* tetragonal SrAg2Si2 (strontium silver silicide) [I4/mmm], single-crystalline, (110) top surface, in-plane current with I ⟂ [1-11], specularity parameter p = 0 at all surfaces: r2SCAN + a Boltzmann size-effect model (remark: not checked against measurements; its bulk resistivity comes from a calculation that missed its lab check) square-wire resistivity at 295 K (5 nm wide) 45.0 μΩ cm, square-wire resistivity at 295 K (10 nm wide) 27.5 μΩ cm, square-wire resistivity at 295 K (20 nm wide) 18.7 μΩ cm
* CaAg2Ge2 [I4/mmm], averaged over orientations, single crystal with fully diffuse surfaces: PBEsol + a Boltzmann size-effect model (remark: not checked against measurements; its bulk resistivity comes from a calculation that missed its lab check) square-wire resistivity at 295 K (5 nm wide) 42.5 μΩ cm, square-wire resistivity at 295 K (10 nm wide) 26.7 μΩ cm, square-wire resistivity at 295 K (20 nm wide) 18.7 μΩ cm, square-wire resistivity at 295 K (50 nm wide) 14.0 μΩ cm
* hexagonal intermetallic NbAu2 [P6/mmm], orientation-averaged, single crystal, diffuse surface scattering (p = 0): r2SCAN + SOC + a Boltzmann size-effect model (remark: not checked against measurements; its bulk resistivity comes from a calculation that missed its lab check; the phonons aren't converged; the lattice has imaginary phonons at 295 K in one or more functionals) square-wire resistivity at 295 K (5 nm wide) 76.9 μΩ cm, square-wire resistivity at 295 K (10 nm wide) 51.0 μΩ cm, square-wire resistivity at 295 K (20 nm wide) 37.8 μΩ cm, square-wire resistivity at 295 K (50 nm wide) 30.1 μΩ cm
* cubic ScRu3C (scandium ruthenium carbide) [Pm-3m], single-crystalline, (110) top surface, I ∥ [001], specularity parameter p = 0 at all surfaces: r2SCAN + a Boltzmann size-effect model (remark: not checked against measurements; its bulk resistivity comes from a calculation that missed its lab check) square-wire resistivity at 295 K (5 nm wide) 47.0 μΩ cm, square-wire resistivity at 295 K (10 nm wide) 29.6 μΩ cm, square-wire resistivity at 295 K (20 nm wide) 20.9 μΩ cm
* ScRu2 [P63/mmc], (11-20) top surface, current in that plane and perpendicular to [0001], single crystal with fully diffuse surfaces: r2SCAN + a Boltzmann size-effect model (remark: not checked against measurements; its bulk resistivity comes from a calculation that missed its lab check) square-wire resistivity at 295 K (5 nm wide) 101 μΩ cm, square-wire resistivity at 295 K (10 nm wide) 86.9 μΩ cm, square-wire resistivity at 295 K (20 nm wide) 80.3 μΩ cm
* LiPd [P-6m2], averaged over orientations, single crystal with fully diffuse surfaces: RPBE + a Boltzmann size-effect model (remark: not checked against measurements; its bulk resistivity comes from a calculation that missed its lab check) square-wire resistivity at 295 K (5 nm wide) 42.1 μΩ cm, square-wire resistivity at 295 K (10 nm wide) 23.5 μΩ cm, square-wire resistivity at 295 K (20 nm wide) 14.0 μΩ cm, square-wire resistivity at 295 K (50 nm wide) 8.23 μΩ cm
* Ta2Be [I4/mcm], averaged over orientations, single crystal with fully diffuse surfaces: PBEsol + a Boltzmann size-effect model (remark: not checked against measurements; its bulk resistivity comes from a calculation that missed its lab check) square-wire resistivity at 295 K (5 nm wide) 61.3 μΩ cm, square-wire resistivity at 295 K (10 nm wide) 48.7 μΩ cm, square-wire resistivity at 295 K (20 nm wide) 42.5 μΩ cm, square-wire resistivity at 295 K (50 nm wide) 39.1 μΩ cm
* ScGe2 [Cmcm], (001) top surface, current in that plane and perpendicular to [100], single crystal with fully diffuse surfaces: r2SCAN + a Boltzmann size-effect model (remark: not checked against measurements; its bulk resistivity comes from a calculation that missed its lab check) square-wire resistivity at 295 K (5 nm wide) 74.8 μΩ cm, square-wire resistivity at 295 K (10 nm wide) 52.2 μΩ cm, square-wire resistivity at 295 K (20 nm wide) 41.1 μΩ cm